Simulation summary

1. Ga8S5Se3 (space group P1), V_Se^{×} (site 1 of 3), 32-atom cell, from the pure elements: PBEsol+D3 (remark: doubtful: it includes the strain energy of another functional's geometry) formation energy 2.7 eV
2. HfZr3NbN5 (space group R3m), neutral Zr vacancy (site 1 of 3), 30-atom cell, from the pure elements: r2SCAN+D3(BJ)-ATM formation energy 2.3 eV
3. MgCd2Zn4O7 (space group Cm), neutral O vacancy (site 4 of 7), 42-atom cell, from the pure elements: DFT-HSE06 (remark: doubtful: it includes the strain energy of another functional's geometry) formation energy 3.9 eV
4. Cu2GaAl3 (space group P-4m2), neutral Al vacancy (site 3 of 3), 48-atom cell, from the pure elements: DFT-PBEsol (remark: doubtful) formation energy 2.1 eV
5. Ba2SSe3Si (space group P21/m), V_Ba^{×} (11-fold site), 28-atom cell, from the pure elements: PET-OMat-S (machine-learned potential) formation energy 6.2 eV
6. calcium lanthanum selenide (CaLaSe2) (space group P4/mmm), V_La^{×}, 32-atom cell, from the pure elements: PET-OMat-S (machine-learned potential) formation energy 1.8 eV
7. W2MoVTe8 (space group P3m1), neutral V-on-W antisite (site 1 of 2), 36-atom cell, from the pure elements: rVV10 formation energy -0.6 eV
8. Ag2BaGeSSe3 (space group P1), V_Ag^{×} (site 1 of 2), 32-atom cell, from the pure elements: r2SCAN+rVV10 (remark: doubtful: it includes the strain energy of another functional's geometry) formation energy 0.5 eV
9. Ge7Se8Sn (space group Pm), V_Se^{×} (site 8 of 8), 32-atom cell, from the pure elements: DFT (LDA) formation energy 2.3 eV
10. hilgardite-1A (B5Ca2ClH2O10) (space group P1), V_O^{×} (site 2 of 10), 40-atom cell, from the pure elements: LAK (remark: doubtful: it includes the strain energy of another functional's geometry) formation energy 6.3 eV
11. Ge2Si5 (space group I-4m2), V_Ge^{×} (site 1 of 2), 70-atom cell, Ge-rich: DFT-r2SCAN formation energy 3.4 eV
12. Co-Ag-Al compound CoAg3Al3 (space group R3m), V_Al^{×} (site 3 of 3), 28-atom cell, from the pure elements: DFT-PBEsol (remark: doubtful: the cells may differ in a second way, such as a distortion that only some of them made, so their differences needn't come from the stated change) formation energy 0.8 eV
13. Ta4NbWP6 (space group Imm2), neutral P vacancy (next to 1 Nb and 5 Ta), 36-atom cell, from the pure elements: DFT-HSE06 (remark: doubtful: it includes the strain energy of another functional's geometry) formation energy 4.9 eV
14. titanium germanide (Ti2Ge) (space group P4/nmm), V_Ti^{×} (8-fold site), 24-atom cell, Ti-rich: DFT-r2SCAN formation energy 1.5 eV
15. Ba-Mg-Ga compound Ba2Mg6Ga3 (space group P31m), V_Ga^{×}, 33-atom cell, from the pure elements: DFT (LDA) (remark: doubtful: it includes the strain energy of another functional's geometry) formation energy 1.1 eV
16. AlAs6Ga6Sb (space group R3m), V_As^{×} (site 5 of 6), 42-atom cell, from the pure elements: PET-MAD-S 1.6+D3(BJ) (machine-learned potential) formation energy 3.7 eV
17. GaAlBAs3 (space group Imm2), neutral Ga vacancy, 54-atom cell, from the pure elements: DFT-r2SCAN (remark: doubtful) formation energy 2.6 eV
18. Mg2FeRh4Ge (space group P4/mmm), neutral Rh-on-Mg antisite (site 1 of 2), 32-atom cell, from the pure elements: PET-OMat-S (machine-learned potential) formation energy 1.9 eV
19. Ge4SiSn5 (space group Cm), V_Sn^{×} (site 5 of 5), 30-atom cell, from the pure elements: DFT-r2SCAN formation energy 2.7 eV
20. Lu-Pt-Cd compound Lu4PtCd (space group F-43m), V_Pt^{×}, 24-atom cell, from the pure elements: WC (remark: doubtful: it includes the strain energy of another functional's geometry) formation energy 3.6 eV
21. As2Nb3P (space group Imm2), V_Nb^{×} (site 2 of 4), 36-atom cell, from the pure elements: DFT-PBEsol formation energy 4.5 eV
22. Cl4Cs2O2U (space group C2/m), V_U^{×}, 36-atom cell, from the pure elements: DFT-PBEsol formation energy 14.0 eV
23. W-Pt-In compound WPt6In (space group P4/mmm), V_Pt^{×} (next to 4 In and 8 Pt), 32-atom cell, from the pure elements: r2SCAN+SOC (remark: doubtful: it includes the strain energy of another functional's geometry) formation energy 0.7 eV
24. VPdS2 (space group P-6m2), neutral V vacancy, 36-atom cell, from the pure elements: OFR2 (remark: doubtful: it includes the strain energy of another functional's geometry) formation energy 4.2 eV